DFT results

## tetragonal BaScSb (space group P4/nmm)
DFT (PBEsol) results
remark: doubtful
Drude plasma energy (along c): 1.561 eV

## tetragonal WMoPt2 (space group I4/mmm)
DFT (PBEsol) results
Drude plasma energy (along c): 5.364 eV
resistivity times mean free path, ρλ (mean over directions): 10.37 10⁻¹⁶ Ω m²
resistivity times mean free path, ρλ (in the basal plane): 11.04 10⁻¹⁶ Ω m²
resistivity times mean free path, ρλ (along c): 9.242 10⁻¹⁶ Ω m²
energy relative to the Pmm2 structure: 63.76 meV/atom
Poisson's ratio (Hill average): 0.280

## Ti4Pt (space group R-3m)
DFT (PBEsol) results
remark: doubtful
Drude plasma energy (along c): 3.574 eV

## rhombohedral Sr2ZnAl (space group R3m)
DFT (r2SCAN) results
remark: doubtful
Drude plasma energy (along c): 2.815 eV

## Y2TiNbSi2 (space group P-4m2)
DFT (r2SCAN) results
remark: doubtful: the cells may be in different spin or electronic states, so their differences needn't come from the stated change
Drude plasma energy (along c): 1.672 eV

## WPtRu (space group P4/nmm)
DFT (r2SCAN) results
remark: doubtful
Drude plasma energy (along c): 2.914 eV

## tetragonal BaRhIrSi2 (space group I-4m2)
DFT (r2SCAN) results
remark: doubtful
Drude plasma energy (along c): 3.999 eV
resistivity times mean free path, ρλ (along c): 23.16 10⁻¹⁶ Ω m²

## tetragonal BaSrSb (space group P4/nmm)
DFT (PBEsol) results
remark: doubtful
Drude plasma energy (along c): 2.827 eV

## trigonal In2GaTe3 (space group P-3m1)
DFT (PBEsol) results
remark: doubtful
Drude plasma energy (along c): 5.852 eV

## rhombohedral SrNiCuZn (space group R3m)
DFT (PBEsol) results
remark: doubtful
Drude plasma energy (along c): 2.715 eV
resistivity times mean free path, ρλ (along c): 30.03 10⁻¹⁶ Ω m²

## rhombohedral BaPdAlGa (space group R3m), on the lattice of BaPdZnGa
DFT (PBEsol) results
remark: doubtful
Drude plasma energy (along c): 3.061 eV
resistivity times mean free path, ρλ (along c): 16.52 10⁻¹⁶ Ω m²

## BaSrPtSi (space group R3m), on the lattice of BaSrPtGe
DFT (PBEsol) results
remark: doubtful: two programs disagree under PBEsol
Drude plasma energy (along c): 0.386 eV
resistivity times mean free path, ρλ (along c): 391.4 10⁻¹⁶ Ω m²

## tetragonal Y5Ga (space group P4/mmm)
DFT (PBEsol) results
remark: doubtful
Drude plasma energy (along c): 2.773 eV

## tetragonal Hf2NbGa (space group P4/mmm)
DFT (PBEsol) results
remark: doubtful
Drude plasma energy (along c): 3.018 eV
resistivity times mean free path, ρλ (along c): 19.77 10⁻¹⁶ Ω m²

## trigonal In3NAsSb (space group P3m1)
DFT (r2SCAN) results
remark: doubtful
Drude plasma energy (along c): 1.047 eV
resistivity times mean free path, ρλ (along c): 220.5 10⁻¹⁶ Ω m²

## orthorhombic WRu2Cu (space group Pmmm)
DFT (PBEsol) results
Drude plasma energy (along c): 2.892 eV
resistivity times mean free path, ρλ (mean over directions): 13.99 10⁻¹⁶ Ω m²
resistivity times mean free path, ρλ (in the basal plane): 11.02 10⁻¹⁶ Ω m²
resistivity times mean free path, ρλ (along c): 30.37 10⁻¹⁶ Ω m²
Poisson's ratio (Hill average): 0.333
longitudinal speed of sound in a polycrystal: 5.617 km/s

## tetragonal CdTi2Mo (space group P4/mmm), on the lattice of MgTi2Mo
DFT (r2SCAN) results
remark: doubtful
Drude plasma energy (along c): 3.833 eV

## Sc2TeS (space group R-3m)
DFT (PBEsol) results
remark: doubtful
Drude plasma energy (along c): 1.086 eV
resistivity times mean free path, ρλ (along c): 122.0 10⁻¹⁶ Ω m²

## tetragonal RhPdZnAl (space group P4mm)
r2SCAN+D3(BJ)-ATM results
remark: doubtful
Drude plasma energy (along c): 4.692 eV

## tetragonal LaSnN (space group P4/nmm), on the lattice of LaSnO
DFT (PBEsol) results
remark: doubtful
Drude plasma energy (along c): 1.873 eV
resistivity times mean free path, ρλ (along c): 48.32 10⁻¹⁶ Ω m²

## rhombohedral Nb2AlC (space group R-3m)
DFT (r2SCAN) results
remark: doubtful
Drude plasma energy (along c): 4.436 eV

## tetragonal NbW2Ir3 (space group P4/mmm)
DFT (PBEsol) results
remark: doubtful
Drude plasma energy (along c): 5.797 eV
resistivity times mean free path, ρλ (along c): 12.25 10⁻¹⁶ Ω m²

## tetragonal BaCaMo2N2 (space group P-4m2)
DFT (r2SCAN) results
remark: doubtful: two programs disagree under PBEsol
Drude plasma energy (along c): 2.024 eV
resistivity times mean free path, ρλ (along c): 72.14 10⁻¹⁶ Ω m²

## tetragonal SrAuSn3 (space group I4mm)
DFT (PBEsol) results
remark: doubtful
Drude plasma energy (along c): 2.263 eV

## tetragonal ZrHfGe2Sb2 (space group P4mm), on the lattice of ZrNbGe2Sb2
DFT (PBEsol) results
remark: doubtful
Drude plasma energy (along c): 2.484 eV
resistivity times mean free path, ρλ (along c): 58.21 10⁻¹⁶ Ω m²

## tetragonal BaAgSiGe2 (space group I4mm)
DFT (r2SCAN) results
remark: doubtful
Drude plasma energy (along c): 2.179 eV
resistivity times mean free path, ρλ (along c): 67.60 10⁻¹⁶ Ω m²

## MoPtNi2 (space group I4/mmm)
DFT (r2SCAN) results
remark: doubtful
Drude plasma energy (along c): 2.798 eV

## La2AgZn3 (space group P-6m2)
DFT (r2SCAN) results
remark: doubtful
Drude plasma energy (along c): 4.053 eV
resistivity times mean free path, ρλ (along c): 13.05 10⁻¹⁶ Ω m²

## SrAl2 (space group P4/nmm)
DFT (PBEsol) results
remark: doubtful: two programs disagree under PBEsol
Drude plasma energy (along c): 1.318 eV
resistivity times mean free path, ρλ (along c): 76.23 10⁻¹⁶ Ω m²

## trigonal Sr2Zn3 (space group P-3m1)
DFT (r2SCAN) results
remark: doubtful
Drude plasma energy (along c): 3.267 eV

## SrAu2Cd (space group R-3m)
DFT (PBEsol) results
remark: doubtful
Drude plasma energy (along c): 3.822 eV
resistivity times mean free path, ρλ (along c): 27.41 10⁻¹⁶ Ω m²

## tetragonal BaNiGe (space group P4/nmm)
DFT (PBEsol) results
remark: doubtful
Drude plasma energy (along c): 1.689 eV